surface reaction CHCCHCC(ads) → CCCHCC(ads) + H(ads) on CoAl(110) (Al/Co termination, Al precoverage 14.3 nm⁻²), supercell area of 0.91 nm² | rev-vdW-DF2 (remark: not checked against measurements; the surface itself rearranges) | reaction energy at infinite separation of the adsorbed species 0.25 eV
monoclinic (P21/c) Hf0.5Zr0.5O2 with Y on 6.25% of the cation sites and H on 3.12% of the anion sites, stress-free, one quasi-random Hf15Zr15Y2O62H2 cell | r2SCAN+rVV10 | effective coordination number of O 3.4 | average length of bonds to O 2.138 Å | effective coordination number of H 2.9 | average length of bonds to H 2.127 Å
solid Mg(thf)(C5H5)2, 2 formula units per primitive cell of the C2/c molecular crystal | rev-vdW-DF2 | mean distance between bonded magnesium and oxygen atoms 2.088 Å | mean distance between bonded magnesium and carbon atoms 2.436 Å | shortest intermolecular C···H distance 2.62 Å | closest intermolecular H···H contact 2.22 Å | closest intermolecular C···C contact 3.51 Å
Mn at the Cu(111)/α-Al2O3(0001) coincidence interface with O-terminated α-Al2O3, substituting on the most open Cu site, one solute atom per 0.72 nm², matched at 13:4 surface cells, rotated by 13.9°, Al2O3 strained by -4.2% and -4.2% | DFT-r2SCAN (remark: not checked against measurements; an idealized interface, with no sites tried inside the Al2O3; a lower, rearranged form isn't counted; the host has moments that may be an artifact) | solute segregation energy, referenced to a substitutional site in bulk Cu (negative values favour segregation) -0.12 eV
an extra Ti atom in amorphous HfAl2O5, charge +1, mean over cells' lowest sites | DFT-r2SCAN (remark: this method missed its lab check; a learned potential made the glass; charge or spin leaves the guest in some cells) | NN distance around Ti 1.95 Å
Ti (space group P6_3/mmc), migration of the Ar interstitial | RPBE on rescaled r2SCAN geometries (remark: not checked against measurements) | classical (001) in-plane migration barrier (no ZPE) 0.75 eV | ZPE-corrected (001) in-plane migration barrier (ZPE from r2SCAN) 0.73 eV
splitting of chemisorbed AlH2F into adsorbed AlH2 and a fluorine adatom on Al-terminated Ni2Al3(10-11) | rev-vdW-DF2 | breaking Al-F bond distance at the TS 3.03 Å | abs(ν_imag) at the TS, rigid slab 92 cm⁻¹ | net Bader charge of the adsorbate at the transition state -1.44 e | zero-point vibrational energy correction to the forward reaction barrier -0.02 eV
β-Si3N4(0001) surface with OH and NH densities of 6.0 and 6.0 per nm², after 0.7 HF per nm² were adsorbed, 1.50 nm² supercell | r2SCAN+rVV10 (remark: the starting surface has a lower form) | q_Si from Bader analysis before modification, averaged over surface Si that will bond to 1 added F 3.25 e | Q_Bader (mean, after modification) of surface Si bonded to 1 added F 3.27 e | avg. Si-N back bond length, surface before modification, intact bonds, surface Si with 1 added F 1.724 Å | avg. Si-N back bond length, modified surface, intact bonds, surface Si with 1 added F 1.711 Å